At the r2SCAN+SOC level, Hf3Mo2WN6 [R32] shows a density of states within about 0.4 eV of the Fermi energy of 0.395 states/eV per atom.
At the PBEsol+D3 level, Ba2SeSI2 [C2] shows a cell volume per atom of 35.3 Å^3/atom.
According to DFT-r2SCAN, ReFe4 [I4/mmm] has a density of states within about 0.2 eV of the Fermi energy of 0.463 states/eV per atom, an electron spin polarization in an energy window around E_F of 3.87 % and a largest atomic spin magnetic moment of 2.769 Bohr magnetons.
At the TM level, Y2TiIn2 [Immm] (remark: doubtful: it includes the strain energy of another functional's geometry) shows a formation enthalpy of -0.30 eV per atom.
Measurements on ZrGe (Pnma) find a resistivity of 61.8 μΩ cm (298 K). According to DFT-r2SCAN, ZrGe [Fm-3m] has a resistivity ρ at 300 K of 28.4 μΩ-cm.
At the HSE12s level, AuSnSb [P3m1] (under an applied pressure of 6 GPa) (remark: without LO-TO splitting) shows an ω_max(Γ) of 141 1/cm.
At the DFT-HSE06 level, NbFeNiIn [Imm2] shows a net magnetic moment μ of 0.54 μ_B/atom.
According to PET-MAD-S 1.6 (machine-learned potential), NbTi2AlB [P4/mmm] has a wavenumber of the lowest-lying optical phonon at the Brillouin zone centre (negative if imaginary) of 190.0 1/cm.
According to DFT-r2SCAN, Cd2Sn2AsBiSb2 [C2] (remark: without LO-TO splitting) has an ω_max(Γ) of 205 1/cm.
According to DFT-r2SCAN, CaPdNiP2 [I-4m2] (+3.6% uniaxial strain parallel to [001]) has a wavenumber of the lowest-lying optical phonon at the Brillouin zone centre (negative if imaginary) of 75.80 1/cm.
Experiment gives Na2S (Fm-3m) a formation enthalpy of -364.8 kJ/mol (298 K). According to r2SCAN+D3(BJ)-ATM, anticotunnite Na2S has a formation enthalpy of -1.31 eV per atom.
According to TM, Ru2Ni [P-3m1] (+2.4% biaxial strain in the (0001) plane, other dimensions held) has a theoretical bandgap of 0.00 eV.
At the DFT-HSE06 level, hafnon (HfSiO4) (+1.5% uniaxial strain parallel to [001]) shows a mean ε_trans of -0.456 %.
At the DFT-PBEsol level, Nb6PdRh [Pm-3] shows a cell volume per atom of 16.7 Å^3/atom.
According to r2SCAN+SOC, Ti3Pb [Cmcm] has a formation enthalpy of -0.13 eV per atom.
According to DFT-PBEsol, MgZrO3 [R-3] (remark: doubtful) has a phonon thermal conductivity along the c-axis at 300 K of 8.482 W/m·K.
At the DFT-PBEsol level, Li3BrICl [Cc] (-1.5% (100) biaxial strain) shows a theoretical bandgap of 4.31 eV.
At the DFT-HSE06 level, YZrCo3Al [R3m] shows a density of states within about 0.4 eV of the Fermi energy of 0.468 states/eV per atom, a maximum zone-centre phonon frequency ω_max of the modelled cell of 402.2 1/cm and a Zr2Co3Al–Y2Co3Al mixing energy (R-3m endmembers as reference) of 22.99 meV atom⁻¹.
According to DFT-HSE06, NaIn2GaBr4 [P2/m] (at the lattice parameters of NaIn2GaI4) has a theoretical bandgap of 2.66 eV.
At the DFT-PBEsol level, Ti2Ir2BiSb [P-4m2] shows an elastic constant C13 of 125.0 GPa, an elastic constant C33 of 235.8 GPa, an elastic constant C44 of 58.98 GPa, a polycrystalline Poisson's ratio ν (Hill average) of 0.340, a polycrystalline P-wave velocity of 4.568 km/s and a shear sound speed (polycrystalline) of 2.248 km/s.
According to PET-MAD-S 1.6 (machine-learned potential), Pb4SSe2Te [P4/mmm] has an elastic constant C44 of 9.47 GPa, a polycrystalline Poisson's ratio ν (Hill average) of 0.304, a polycrystalline P-wave velocity of 3.047 km/s, a shear sound speed (polycrystalline) of 1.617 km/s and an elastic-constant Debye temperature T_D of 172.4 K.
At the DFT-PBEsol level, BaZnTe2O7 [Ama2] (-2% (001) biaxial strain) shows an elastic strain energy of 7.041 meV atom⁻¹ and a half-trace of the in-plane stress tensor (compression negative) of -4.107 GPa.
According to SCAN, Mg2Ti4CN [P-3m1] has a formation enthalpy of -0.80 eV per atom.
At the DFT (LDA) level, MnCr2Se4 [P-1] ((001) biaxial strain, ε_∥ = -3%, ε_⊥ = 0) shows a net magnetic moment μ of 0.00 μ_B/atom.
According to DFT-PBEsol, Mg2Cd3Se5 [I-4m2] (remark: without LO-TO splitting) has an ω_max(Γ) of 311 1/cm.
At the GLLB-SC level, ordered Ge0.25Si0.75 [P-4m2] (under an applied pressure of 1 GPa) shows a theoretical lowest direct bandgap of 0.920 eV.
According to OFR2, LiIn3P2Se2 [P-4m2] has a formation enthalpy of -0.63 eV per atom.
According to PET-OMAD-S (machine-learned potential), Y6Ru4AgAu [I4/mmm] has an isotropic shear modulus μ (Hill approximation) of 37.01 GPa, an isotropic Young's modulus in the Voigt–Reuss–Hill (VRH) scheme of 98.48 GPa, a maximum zone-centre phonon frequency ω_max of the modelled cell of 210.7 1/cm, an Y3Ru2Au–Y3Ru2Ag mixing energy (P4/mmm endmembers as reference) of -2.054 meV atom⁻¹, a polycrystalline Poisson's ratio ν (Hill average) of 0.330 and a polycrystalline P-wave velocity of 4.139 km/s.
According to HLE16, B2CS [I-42d] (remark: doubtful) has an electron effective mass of 0.40 m_0.
At the PET-OMAD-S (machine-learned potential) level, NbW [Pmm2] shows a cell volume per atom of 16.9 Å^3/atom.
According to DFT-HSE06, Na3AgF3Br [Pm-3m] has a theoretical bandgap of 3.64 eV.
According to DFT-HSE06, NiAu4In [P4/mmm] (at the lattice parameters of NiAu4Ag) has a density of states within about 0.2 eV of the Fermi energy of 0.324 states/eV per atom.